* reaction Mo(C6H6)* → Mo* + C6H6* on Mo/N-terminated β-Mo2N(001): rev-vdW-DF2 (remark: this method missed its lab check; DFT didn't follow the whole path) activation barrier from the adsorbed reactant 0.63 eV
* Ru(CH3NC(CH3)NCH2)* → Ru* + CH3NC(CH3)NCH2* on the Al-terminated RuAl(100) surface: optB88-vdW//rev-vdW-DF2 (remark: the same calculation in rev-vdW-DF2 missed its lab check) activation barrier from the adsorbed reactant 1.34 eV
* CoH* → Co* + H* on Co(0001): optB88-vdW//rev-vdW-DF2 (remark: the same calculation in rev-vdW-DF2 missed its lab check; the saddle is mainly another motion than the bond's breaking) activation barrier from the adsorbed reactant 0.04 eV
* scission of SiCH2CHCH2* into CH2CHCH2* and Si* on the (100) face of the δ phase of Ni2Si terminated by Ni (axes b < a < c): r²SCAN+rVV10//rev-vdW-DF2 (remark: the same calculation in rev-vdW-DF2 missed its lab check) activation barrier from the adsorbed reactant 1.13 eV